MgBeCu2F8 (P-1) was studied in WC, where its largest spin moment on one atom equals 0.751 μB.
Pb2NiF6 (P-3) (cell parameters taken from Sn2NiF6) was studied in SCAN0, where its largest spin moment on one atom equals 1.829 μB.